{"formula": "amorphous SiO2 with 4.1 OH per nm²", "case": "reaction Mo(CO)6 → Mo(CO)5* + CO at a full inhibitor layer of trimethoxy(propyl)silane (bound by Si(nPr)(OMe)3 + H* → SiC5H13O2* + CH4O; 2.8 per nm²), less one molecule per cell,, 1.45 nm² cell", "xc": "ωB97M-V//r2SCAN+rVV10", "remark": "not checked against measurements; one patch of a glass that a learned potential made; the slab has a lower form", "saddle-point energy relative to the isolated reactants [eV]": 0.39, "transition-state energy relative to the adsorbed state [eV]": 1.16, "change in transition-state energy due to the inhibitor (inhibited − uninhibited, most favorable site on each) [eV]": 0.18, "reaction energy from the separated reactants to the adsorbed products [eV]": -0.03, "net reaction energy with reactants and products at infinite separation [eV]": -0.01}
{"formula": "amorphous HfO2 film surface with an areal OH density of 6.7/nm²", "case": "reaction [C4H9S]* + HfI4 → I* + [C4H9S]HfI3 at a full inhibitor layer of butanethiol (bound by BuSH + OH* → C4H9S* + H2O; 3.3 per nm²), less one molecule per cell,, 1.19 nm² cell", "xc": "rev-vdW-DF2//r2SCAN+rVV10", "remark": "not checked against measurements; from a constrained structure, not a true saddle; one patch of a glass that a learned potential made", "saddle-point energy relative to the isolated reactants [eV]": -1.17, "transition-state energy relative to the adsorbed state [eV]": 0.15}